Calculated properties

inward diffusive transport of B at the mixed Ni–Si termination of NiSi(010), axes b < a < c, 1.7 B atoms/nm², from its most stable site up to 2.15 Å deep to that 2.15 to 4.3 Å deep
functional: RPBE on rescaled rev-vdW-DF2 geometries
remark: not checked against measurements; a host atom moved far off its site; metastable, as a structure with a displaced host atom lies over 1 eV lower; the saddle leads to a state with a displaced host atom; not the effective barrier, as the route passes a lower minimum that would trap the atom
energy of the saddle point relative to the starting site, without zero-point energy: 0.58 eV

inward diffusion of P at the Al-terminated γ-TiAl(110) surface, indices of the four-atom cell, 1.5 P atoms/nm², from its most stable site up to 2.15 Å deep to that 2.15 to 5 Å deep
functional: RPBE on rescaled rev-vdW-DF2 geometries
remark: not checked against measurements; a whole plane shifted sideways, so it may depend on the slab's size; not the effective barrier, as the route passes a lower minimum that would trap the atom
energy of the saddle point relative to the starting site, without zero-point energy: 2.19 eV